Calculations on wurtzite GaP [P63mc] (-0.75% biaxial strain in the (0001) plane) with PBE+D3 yield an energy relative to the unstrained cell of 1.446 meV/atom and a mean in-plane stress, positive in tension of -1.486 GPa. With PET-OMAD-S (machine-learned potential), we obtain for NbTa5N6 [P-6] (+2.4% uniaxial strain along [11-20]) an energy relative to the unstrained cell of 7.497 meV/atom and a uniaxial stress, positive in tension of 9.060 GPa. Calculations on graphite (C) [P63/mmc] (+1% biaxial strain in the (0001) plane) with r2SCAN+rVV10 yield an energy relative to the unstrained cell of 6.245 meV/atom and a mean in-plane stress, positive in tension of 12.37 GPa. Calculations on Sn3Pb3S5Se [Cm] (-4.5% biaxial strain in the (001) plane) with PET-OMat-S (machine-learned potential) (remark: doubtful: the cells may differ in a second way, such as a distortion that only some of them made, so their differences needn't come from the stated change) yield an energy relative to the unstrained cell of 22.12 meV/atom. Calculations on PbFCl-type calcium hydride bromide (+1% biaxial strain in the (001) plane) with r2SCAN+D3(BJ) yield an energy relative to the unstrained cell of 0.823 meV/atom and a mean in-plane stress, positive in tension of 0.669 GPa. With PET-OMat-S (machine-learned potential), we obtain for CoAg2Cu [R3m] (-3% uniaxial strain along [0001]) an energy relative to the unstrained cell of 6.038 meV/atom and a uniaxial stress, positive in tension of -4.411 GPa. Calculations on In2GeSiO7 [Cm] (+0.75% biaxial strain in the (100) plane) with MACE-MPA-0 (machine-learned potential) yield an energy relative to the unstrained cell of 0.864 meV/atom and a mean in-plane stress, positive in tension of 1.417 GPa. With PET-MAD-S 1.6 (machine-learned potential), we obtain for Ga3NO3 [P63/m] (-1.2% biaxial strain in the (10-10) plane) an energy relative to the unstrained cell of 2.527 meV/atom and a mean in-plane stress, positive in tension of -2.597 GPa. Calculations on Al4In3P3As4 [R3m] (+1.6% uniaxial strain along [0001]) with DFT (LDA) (remark: doubtful: it includes the strain energy of another functional's geometry) yield an energy relative to the unstrained cell of 4.219 meV/atom. With DFT-PBEsol, we obtain for HInO2 [Pmn21] (+3% uniaxial strain along [001], other dimensions held) an energy relative to the unstrained cell of 5.387 meV/atom and a uniaxial stress, positive in tension of 6.122 GPa. With DFT-PBEsol, we obtain for WO3 [Pm-3m] (-1% biaxial strain in the (001) plane) an energy relative to the unstrained cell of 6.314 meV/atom and a mean in-plane stress, positive in tension of -7.251 GPa. With PBE+D3(BJ), we obtain for Sb2S3 [R-3m] (-1.5% biaxial strain in the (0001) plane, other dimensions held) an energy relative to the unstrained cell of 4.474 meV/atom and a mean in-plane stress, positive in tension of -2.082 GPa. Calculations on VTiP2 [Imm2] (+0.8% biaxial strain in the (010) plane) with DFT (LDA) yield an energy relative to the unstrained cell of 1.246 meV/atom and a mean in-plane stress, positive in tension of 1.822 GPa. With MEAM (force field), we obtain for PdNi [P-3m1] (-2.25% uniaxial strain along [1-100], other dimensions held) an energy relative to the unstrained cell of 6.683 meV/atom and a uniaxial stress, positive in tension of -7.524 GPa. With DFT-PBE, we obtain for MnFe2Co [C2/m] (-3.6% uniaxial strain along [100]) (remark: doubtful) an energy relative to the unstrained cell of 12.81 meV/atom. With optB88-vdW, we obtain for ZnCd2Pt [P4/mmm] (-2% uniaxial strain along [001]) (remark: doubtful) an energy relative to the unstrained cell of 3.335 meV/atom. Calculations on SnGe4S3Te2 [R3m] (-4.5% uniaxial strain along [1-100]) with rev-vdW-DF2 yield an energy relative to the unstrained cell of 10.13 meV/atom and a uniaxial stress, positive in tension of -2.921 GPa. Calculations on Zn10SSe8Te [Cm] (-3% biaxial strain in the (001) plane, other dimensions held) with PET-MAD-S 1.6 (machine-learned potential) yield an energy relative to the unstrained cell of 19.72 meV/atom and a mean in-plane stress, positive in tension of -4.894 GPa. Calculations on Ge3Si3N8 [Pm] (-0.5% uniaxial strain along [001]) with MACE-MPA-0 (machine-learned potential) yield an energy relative to the unstrained cell of 0.224 meV/atom and a uniaxial stress, positive in tension of -1.240 GPa. Calculations on tantalum pentoxide (Ta2O5) [Pmmn] (+2.4% biaxial strain in the (001) plane, other dimensions held) with DFT-PBEsol yield an energy relative to the unstrained cell of 26.51 meV/atom and a mean in-plane stress, positive in tension of 12.45 GPa. With DFT-PBEsol, we obtain for potassium orthostannate (K4SnO4) [P-1] (-1.5% biaxial strain in the (001) plane) an energy relative to the unstrained cell of 1.864 meV/atom and a mean in-plane stress, positive in tension of -0.889 GPa. Calculations on MoWS2Se2 [P3m1] (-0.75% biaxial strain in the (0001) plane) with r2SCAN+rVV10 (remark: doubtful: it includes the strain energy of another functional's geometry) yield an energy relative to the unstrained cell of 5.636 meV/atom. With PET-MAD-S 1.6 (machine-learned potential), we obtain for an ultrathin sheet of germanium telluride (GeTe) (+3% biaxial strain in its plane) (remark: doubtful: it relaxed to a cell whose proportions differ from the given one's by over 8%) an energy relative to the unstrained cell of 10.67 meV/atom and a mean in-plane stress, positive in tension of 1.089 N/m. Calculations on titanium arsenide (TiAs) [P63/mmc] (+4.5% shear strain between [1-100] and [11-20]) with PET-MAD-S 1.6 (machine-learned potential) yield an energy relative to the unstrained cell of 7.399 meV/atom and a shear stress of 3.065 GPa.